First-principles data

According to r2SCAN+SOC, the neutral F interstitial (F_i) in ordered In0.75Ga0.25As (R3m) (48-atom supercell, elemental reference states) (remark: doubtful: it includes the strain energy of another functional's geometry) has a formation energy of -2.4 eV. According to HSE, a neutral Zn antisite on the As site (ZnAs) in ZnGdAsO (P4/nmm) (32-atom supercell, elemental reference states) (remark: doubtful: it includes the strain energy of another functional's geometry) has a formation energy of 3.0 eV. According to r²SCAN, a neutral Sc-site vacancy (VSc) in Al4FeSc2Si2 (I4/mmm) (36-atom supercell, elemental reference states) has a formation energy of 3.4 eV. At the LDA level, a neutral Ta self-interstitial (Ta_i) in TaScBa2O6 (P4/mmm) (30-atom supercell, elemental reference states) (remark: doubtful: it includes the strain energy of another functional's geometry) shows a formation energy of 5.4 eV. At the HSE06+D3(BJ) level, a neutral Te antisite on the Se site (TeSe) (site 2 of 2) in PtSeTe (C2/m) (36-atom supercell, elemental reference states) (remark: doubtful: it includes the strain energy of another functional's geometry) shows a formation energy of -0.2 eV. At the r²SCAN level, a neutral As-site vacancy (VAs) (site 4 of 4) in Al5InAs6 (R3) (24-atom supercell, elemental reference states) shows a formation energy of 4.0 eV. At the r²SCAN level, a neutral Cd-site vacancy (VCd) in ordered Cd0.25Zn0.75Te (P-4m2) (32-atom supercell, elemental reference states) shows a formation energy of 2.6 eV. At the GGA-PBEsol level, a neutral In antisite on the As site (InAs) (site 6 of 7) in Al2In5As7 (P1) (28-atom supercell, elemental reference states) shows a formation energy of 2.3 eV. At the SOGGA level, a neutral S-site vacancy (VS) (site 6 of 6) in Zn2Hg3CdS6 (P3m1) (36-atom supercell, elemental reference states) (remark: doubtful: it includes the strain energy of another functional's geometry) shows a formation energy of 2.2 eV. According to GGA-PBEsol, a neutral vanadium antisite on the Ru site in GaCoRuV (P4mm) (32-atom supercell, elemental reference states) has a formation energy of 0.2 eV. According to r2SCAN+D3(BJ)-ATM, a neutral Ra antisite on the Cd site (RaCd) in CdRaSbF (P4/nmm) (32-atom supercell, elemental reference states) (remark: doubtful) has a formation energy of 1.0 eV. According to MS-PBEl, a neutral N self-interstitial (N_i) in Mo3Zr3N4 (R32) (40-atom supercell, elemental reference states) (remark: doubtful: it includes the strain energy of another functional's geometry) has a formation energy of -0.4 eV. According to rVV10, a neutral Te-site vacancy (VTe) (site 1 of 4) in ordered Hf0.5Zr0.5SeTe (Pm) (24-atom supercell, elemental reference states) has a formation energy of 3.0 eV. According to HSE, a neutral Ir vacancy in Y2IrPdC (P4/mmm) (40-atom cell, from the pure elements) (remark: doubtful: it includes the strain energy of another functional's geometry) has a formation energy of 4.0 eV. At the SevenNet-0 (machine-learned potential) level, a neutral F self-interstitial (F_i) in CuSbF6 (copper(I) hexafluoroantimonate) (R-3) (32-atom supercell, elemental reference states) shows a formation energy of -1.4 eV. According to r2SCAN+rVV10, a neutral F-site vacancy (v_F) in VZrO4F (C2/m) (28-atom supercell, elemental reference states) has a formation energy of 4.4 eV.